r²SCAN run on Bi2BaO5 (Cmcm), (021) facet, top layer O, then Ba finished: out-of-plane displacement of outer oxygen atoms (positive away from the slab centre) = -0.12 Å
r2SCAN with HSE06 band edges run on ScBa2O3F (I4mm), oxygen antisite on the fluorine site (O_F) (remark: further charges may be stable) finished: number of unpaired electrons in the 0 charge state = 1, number of unpaired electrons in the -1 charge state = 0.00
r2SCAN with HSE06 band edges run on zirconia (ZrO2) (Pca2_1), copper at an interstitial site (Cu_i) (remark: further charges may be stable) finished: ZPL energy for electron capture by the +2 charge state = 3.47 eV, Franck-Condon shift dFC for capture of an electron by a center of charge +2 = 1.12 eV, emission peak energy for radiative electron capture in charge state +2 = 2.35 eV, PL band width W(300 K) for electron capture by the +2 state = 0.69 eV
r2SCAN+rVV10 run on BaTe2F10 (C2/c), (20-1) surface, ending in 2 F over F finished: surface energy γ = 0.3 J/m2
r²SCAN run on BeO (P63mc), As migration by the interstitial mechanism, wurtzite, charge -1 finished: energy barrier for three-dimensional migration = 1.01 eV
r²SCAN run on NbGaSr2O6 (I4/m), excess electron self-trapped as a small polaron finished: E_trap = 0.55 eV, energy level below the conduction band minimum = 1.41 eV, structural distortion energy ΔE_dist = 0.86 eV
r2SCAN with HSE06 band edges run on brannerite-type zinc metavanadate, vanadium antisite on the zinc site finished: ZPL for capture of a valence-band hole (initial charge state +1) = 1.97 eV, relaxation energy E_rel (hole capture, initial charge +1) = 0.45 eV, average phonon energy ⟨ħω⟩ for hole trapping at a defect of charge +1 = 101 meV, lower bound on the electron–phonon coupling strength (Huang–Rhys S) for hole capture at defect charge +1 = 4.5, classical hole capture barrier (q = +1) = 1.28 eV, PL band maximum ħω_max for radiative capture of a VBM hole in charge state +1 = 1.52 eV
r2SCAN with HSE06 band edges run on Ge2SiO6 (C2/c), silicon antisite on the germanium site (Si_Ge), in the growth environment that most promotes this defect (remark: Its formation energy is below zero at every Fermi level, so either the crystal takes up this defect in bulk, or a competing phase that would limit it isn't listed) finished: ΔHf (EF = E_VBM + Eg/2) = -0.37 eV